formula  space group  case  functional  remark  Sharvin conductance at a Fermi-level offset of -0.2 eV [G₀]  Sharvin conductance at a Fermi-level offset of -0.1 eV [G₀]  Sharvin conductance at a Fermi-level offset of +0.1 eV [G₀]  Sharvin conductance at a Fermi-level offset of +0.2 eV [G₀]
PdSi  Pnma, #62  freestanding 1.36-nm-diameter nanowire oriented along the [010] direction, 34-atom Pd17Si17 repeat unit, axial transport at 300 K  DFT-r2SCAN  not checked against measurements  7.50  7.76  6.79  7.13